Computed values

formula; symmetry; theory; result
triclinic C2H5CdN3O5S; P-1, no. 2; r2SCAN+rVV10; energy separation ΔE to the next valence band 0.03 eV
monoclinic iron carbonate (FeCO3); C2/c, no. 15; r2SCAN+U; elastic stiffness C46 45.1 GPa